Computed values

Within DD-PBE0, a single N-for-O substitution in an amorphous InGaZnO$_{4}$ model obtained by cooling at 3 K ps⁻¹ (at an O site originally bonded to Ga at 1.85 Å, Zn at 1.96 Å, In at 2.16 Å, In at 2.38 Å) (remark: a learned potential made the glass; not checked against measurements, and a related check on crystals missed; one site in one model) is found to have a (+/−) defect level below the bottom of the conduction band of 1.68 eV and a (+/−) defect level above the top of the valence band of 1.81 eV.